Task: estimate the r2SCAN on HSE06 geometries result for the V_Si–F_i center in Si (charge -1, spin 1, about C3v symmetry, nucleus: Si with 3 Si at 2.33 to 2.36 Å, with the most spin, mean of 3 alike).
Answer: Voronoi spin population of the atom 0.365 electrons